Calculated properties

compound & case & method & ⟨d(O–Mo)⟩ over 3 Mo neighbors of the defect O [Å] & ⟨d(F–Mo)⟩ over 2 Mo neighbors of the defect F [Å] \\
\hline
2H-molybdenum(IV) sulfide & oxygen–fluorine complex (O_S–F_S), 2H phase, experimental lattice parameters, -1 charge state, Cs symmetry & PBEsol & 2.038 & 2.129 \\